DFT results

O vacancy with added H near the interface of monoclinic HfO2(001) on amorphous SiO2, 5.9 Å from interface 1, on the monoclinic HfO2 side
functional: DFT-r2SCAN
remark: one site in one model; not checked against measurements
binding energy (positive if bound) relative to interstitial H 4.7 Å into the monoclinic HfO2 (Fermi level at mid-gap of monoclinic HfO2): 1.47 eV